Calculated properties

ordered Zr0.5Ti0.5GeO4(010) surface (Cmm2) (9.8 Å thick film) was studied in HSE, where its ionization potential equals 8.13 eV.

CaMgS2(001) surface (Cmcm) (8.2 Å thick film) was studied in GGA-PBEsol, where its ionization potential equals 5.15 eV.

LiO(11-20) surface (P-6m2) (9.3 Å thick film) was studied in TASK, where its ionization potential equals 3.74 eV.

Within BEEF-vdW, the (100) surface of Cd2OSe (Cmc21) (9.3 Å film) is found to have an ionization potential of 5.71 eV.